[r²SCAN] SrY2Mg9 (R-3m): mean Bader charge (Sr) = 1.27 e, mean Bader charge (Y) = 1.17 e
[r2SCAN+rVV10] C20H13BrO2S (P-1): mean Bader charge (C) = 0.01 e, mean Bader charge (H) = 0.07 e, mean Bader charge (O) = -1.24 e, mean Bader charge (S) = 1.40 e, mean Bader charge (Br) = -0.09 e
[r2SCAN+rVV10] Cs3 Mg2 Pa1 S6 (C2/m): mean Bader charge (Cs) = 0.78 e, mean Bader charge (Mg) = 1.71 e, mean Bader charge (Pa) = 2.38 e, mean Bader charge (S) = -1.36 e
[r2SCAN+rVV10] Nb2 Ta1 Te6 (C2/m): mean Bader charge (Ta) = 1.10 e, mean Bader charge (Nb) = 1.18 e, mean Bader charge (Te) = -0.58 e
[r2SCAN+rVV10] Cs1 Cu1 Pa1 Te3 (Cmcm): mean Bader charge (Cs) = 0.78 e, mean Bader charge (Cu) = 0.17 e, mean Bader charge (Pa) = 1.89 e, mean Bader charge (Te) = -0.95 e
[r²SCAN] Pd3 V1 (P63/mmc): mean Bader charge (V) = 1.28 e, mean Bader charge (Pd) = -0.43 e
[r²SCAN] Al1 Ho1 Pt1 (Pnma): mean Bader charge (Ho) = 1.60 e, mean Bader charge (Pt) = -3.14 e, mean Bader charge (Al) = 1.53 e
[r²SCAN] Cr1 S4 Y2 (Pca21): mean Bader charge (Y) = 2.04 e, mean Bader charge (Cr) = 1.22 e, mean Bader charge (S) = -1.32 e